Calculated properties

In3AlPSb3 (R3m, rhombohedral), Bi substituting for Sb (next to 1 Al and 3 In), 16.7% Bi; r²SCAN; lattice constant a: 4.467 Å; lattice constant c: 43.96 Å; mean distance from the doped site to its 4 nearest neighbours: 2.815 Å; change in volume per atom: 1.119 %
Zr2Nb2CN3(11-20) (R3m, rhombohedral), 4.8 Å film; r²SCAN; mean distance to the nearest neighbour: 2.104 Å; distance between the film's outermost nuclei: 3.235 Å; shortest distance between two atoms: 1.944 Å
intermetallic Mn4CoCu7Al4 (P-43m, cubic); PBEsol; formation energy: -0.1 eV per atom
intermetallic PtCuGa4(101) (P4/mmm, tetragonal), 13.5 Å film; BEEF-vdW; work function: 4.5 eV
intermetallic ScZrBi, film, in (001) orientation,, about 8 Å thick (on the ordered crystal's own axes), with Hf for the outermost Sc; mTASK; density of states within about 0.2 eV of the Fermi level: 0.920 states/eV per atom
indium bismuth telluride (In3BiTe4) (Pmmn, orthorhombic), Mg substituting for In (site 2 of 2), 1 in 12; r²SCAN; substitution energy: -1.1 eV
scandium gold oxide (Sc3AuO6) (P-1, triclinic), (100) surface, 6.4 Å film; r2SCAN+D3(BJ); theoretical smallest direct gap: 2.601 eV
Na2TiTeO6(11-20) (R-3, rhombohedral), 5.4 Å film; MACE-MPA-0 (machine-learned potential); surface energy: 0.7 J/m²